* the reaction CHCCHCH(O)CC* → CHCCHCHO* + C2* on Rh(100): optB88-vdW//rev-vdW-DF2 (remark: not checked against measurements) reaction energy for separately adsorbed reactants and products 0.05 eV
* reaction AlH2(hfac)* → AlH(hfac)* + H* on Cu(111), hfac: hexafluoroacetylacetonate: optB88-vdW//rev-vdW-DF2 (remark: this method puts whole depositions too far uphill; a bond is so stretched that an adsorbate may be little more than its pieces) reaction energy for separately adsorbed reactants and products -0.28 eV
* the reaction CHOH* → CH* + OH* on Al/Ru-terminated RuAl(110): optB88-vdW//rev-vdW-DF2 (remark: not checked against measurements) reaction energy for separately adsorbed reactants and products -1.16 eV
* otherwise adsorbate-free GaSb(110) surface, reaction AsH2* + H* → AsH* + H2(g) (elimination from an adsorbed fragment; the group's H leaves with the other site's H) at two bonded surface atoms (Ga-AsH2 and Sb-H), surface cell area 1.58 nm²: RPBE//r2SCAN+rVV10 (remark: not checked against measurements) reaction energy including product desorption, at the best site found 0.03 eV
* CH$_{3}$N(CH)CH$_{2}$* → CH$_{3}$NCH$_{2}$* + CH* on Al-terminated Ni$_{2}$Al$_{3}$(10$\bar{1}$1): RPBE//rev-vdW-DF2 (remark: not checked against measurements) reaction energy for separately adsorbed reactants and products -1.53 eV
* the reaction Rh(CH2CHCH2)(CH2CHCH)* → Rh(CH2CHCH2)* + CH2CHCH* on Al/Rh-terminated RhAl(110) precovered with 3.0 I per nm², 1.01 nm² cell: RPBE//rev-vdW-DF2 (remark: this method puts whole depositions too far uphill) reaction energy for separately adsorbed reactants and products 0.11 eV
* dissociation of adsorbed CH$_{3}$CCC into adsorbed CH$_{2}$CCC and H on the Co/Si-terminated CoSi$_{2}$(110) surface: r2SCAN+rVV10//rev-vdW-DF2 (remark: not checked against measurements) reaction energy for separately adsorbed reactants and products 0.24 eV
* H loss from SiH$_{4}$* to give SiH$_{3}$* and H* on the Si-terminated (112) facet of tetragonal-phase MoSi$_{2}$ already carrying 6.5 Br adatoms per nm², 1.24 nm² surface supercell: optB88-vdW//rev-vdW-DF2 (remark: not checked against measurements; the surface itself rearranges; the layer rearranges into a higher form than its reference, and a lower one may exist; the layer has a lower arrangement that the search missed) reaction energy for separately adsorbed reactants and products 0.08 eV
* fluorinated wurtzite ZnO (10$\bar{1}$0) surface with an F coverage of 11.9 nm⁻², ligand transfer F* + B(NMe2)3 → NMe2* + BF(NMe2)2, which hands NMe2 to a top Zn atom (originally bonded to 4 F and 1 O), surface unit cell of 1.34 nm²: RPBE//r2SCAN+rVV10 (remark: not checked against measurements; other bonds change too; the surface is metastable, as it has a lower form) final-state energy before desorption, relative to the separated reactants 0.60 eV
* a-SiO$_{2}$ at a surface coverage of 4.1 OH/nm², reaction O-H* + O-Ge(OH)3* → (O)2Ge(OH)2* + H2O (condensation; following O-H* + GeCl4 → O-GeCl3* + HCl and then O-GeCl3* + H2O → O-GeCl2(OH)* + HCl and then O-GeCl2(OH)* + H2O → O-GeCl(OH)2* + HCl and then O-GeCl(OH)2* + H2O → O-Ge(OH)3* + HCl; the grafted Ge is bonded to one O of the surface), 1.45 nm² surface cell: HSE06-D3(BJ)//r2SCAN+rVV10 (remark: not checked against measurements; one patch of a glass that a learned potential made) reaction energy to the separated products 0.28 eV
* Al(C$_{2}$H$_{5}$)$_{3}$Cl(ads) → Al(C$_{2}$H$_{5}$)$_{3}$(ads) + Cl(ads) on Al/Cu-terminated η2-CuAl(001) in the b < c < a axis setting: optB88-vdW//rev-vdW-DF2 (remark: this method puts whole depositions too far uphill) reaction energy for separately adsorbed reactants and products -0.12 eV
* glassy CaMgSi$_{2}$O$_{6}$, reaction Mg-O + HF → Mg-F + H-O of one molecule with one Mg-O bond, at one 1.92 Å bond picked for a low transition state, with the attacked Mg bonded to 5 O, and the leaving O to 1 Si, 1 Mg and 1 Ca at angles of 119° and 131° to the bond: rev-vdW-DF2 on r2SCAN+rVV10 geometries (remark: the same calculation in r2SCAN+rVV10 missed its lab check on reaction energies; a learned potential made the glass; other bonds change too; the search is unsure in glasses with a metal; the molecule falls apart with no barrier; the attacked bond doesn't fully break) net reaction energy E$_{rxn}$ (reference: molecule in vacuum and empty glass matrix, negative values favorable) -1.35 eV
* Ir(CH$_{2}$CHCH$_{2}$)$_{3}$* + H* -> Ir(CH$_{2}$CHCH$_{2}$)$_{2}$* + CH$_{3}$CHCH$_{2}$* on Ir (100): r2SCAN+rVV10//rev-vdW-DF2 (remark: this method puts whole depositions too far uphill) reaction energy for separately adsorbed reactants and products -3.80 eV
* SiI$_{3}$_ads → SiI$_{2}$_ads + I_ads on silicon-terminated Mo$_{5}$Si$_{3}$(110): optB88-vdW//rev-vdW-DF2 (remark: not checked against measurements) reaction energy for separately adsorbed reactants and products -0.99 eV
* the reaction SiH3Cl* → SiH2Cl* + H* on Co/Si-terminated CoSi(100) precovered with 1.9 (EtCp) per nm², 1.56 nm² cell: RPBE//rev-vdW-DF2 (remark: not checked against measurements; it may split as it lands) reaction energy for separately adsorbed reactants and products 0.00 eV
* β-Si3N4(0001) with 6.0 Cl and 6.0 NH per nm², etch step (*N)2(*NH)SiCl + HF(g) → (*N)2SiClF + *NH2 (HF breaking the Si-N back bond (to *NH)), 1.50 nm² cell: r2SCAN+rVV10 (remark: not checked against measurements; other bonds change too) relative energy of the product at the best site found (separated reactants as zero) 1.30 eV
* zb-ZnS(110), bare, etch step *SH + *SH → *S + H2S(g) (H2S forming from SH and a neighbouring SH; once the site has reacted with 2 HCl), surface unit cell of 1.22 nm²: HSE06-D3(BJ)//r2SCAN+rVV10 (remark: not checked against measurements; other bonds change too; the initial surface may have a lower form) reaction energy with the adsorbed products as the final state 0.56 eV
* (100) silicon with a 2×1 dimer reconstruction and every dimer atom singly H-terminated, etch step (*Si)2(*SiH)Si• + Cl2(g) → (*Si)2(*SiH)SiCl + Cl(g) (the dangling bond taking Cl from Cl2), 1.18 nm² supercell: r2SCAN+rVV10 (remark: not checked against measurements; other bonds change too; without the halogen atom's spin-orbit coupling) energy of the separated products relative to the separated reactants -1.69 eV, adsorbed product complex energy with respect to the isolated reactants -3.58 eV
* a-SiOₓ (x = 1.75, Si$_{40}$O$_{70}$ model), reaction Si-O + HBr → Si-Br + H-O of one molecule with one Si-O bond, a 1.63 Å bond chosen as representative, in a 147° Si–O–Si bridge, with 3 O and 1 Si on the attacked Si and 2 Si on the leaving O: PBE0-D3(BJ) on r2SCAN+rVV10 geometries (remark: the same calculation in r2SCAN+rVV10 missed its lab check on reaction energies; the glass is a bond-switching model; the attacked bond doesn't fully break) net reaction energy E$_{rxn}$ (reference: molecule in vacuum and empty glass matrix, negative values favorable) 1.17 eV
* the reaction Al(CH3)3* → Al(CH3)2* + CH3* on Al-terminated Al3Ti(110) precovered with 3.6 N(CH3)2 per nm², 1.4 nm² cell: optB88-vdW//rev-vdW-DF2 (remark: this method puts whole depositions too far uphill; an adsorbed state may be short-lived; it may split as it lands; the layer rearranges into a higher form than its reference, and a lower one may exist) reaction energy for separately adsorbed reactants and products -0.07 eV
* glassy Y$_{2}$O$_{3}$, reaction Y-O + H2 → Y-H + H-O of one molecule with one Y-O bond, lowest obtained in a survey of bonds of the same type: r2SCAN+rVV10 (remark: this method missed its lab check on reaction energies; a learned potential made the glass; the search is unsure in glasses with a metal; the attacked bond doesn't fully break) net reaction energy E$_{rxn}$ (reference: molecule in vacuum and empty glass matrix, negative values favorable) -0.11 eV
* the reaction cyclo[CCCHCHCHCH]* → CCHCHCHCHC* on Si/Ti-terminated C54-TiSi2(131) (axes a < b < c): r2SCAN+rVV10//rev-vdW-DF2 (remark: not checked against measurements) reaction energy for separately adsorbed reactants and products 0.57 eV
* Ni(111) with its terrace covered by 1.2 I per nm², etch step *Ni + *I → NiI(g) (the Ni is an adatom, and takes I from the terrace), surface unit cell of 0.83 nm²: r2SCAN+rVV10 (remark: not checked against measurements) reaction energy with the adsorbed products as the final state 0.06 eV, reaction energy to the adsorbed product in its most stable configuration found -0.05 eV
* bare NiO(100), ligand transfer O* + CCl4 → O-CCl3* + Cl*, which hands Cl to a top Ni atom (originally bonded to 5 O), 1.38 nm² cell: r2SCAN+rVV10 (remark: not checked against measurements; other bonds change too) reaction energy from the separated reactants to the product -1.83 eV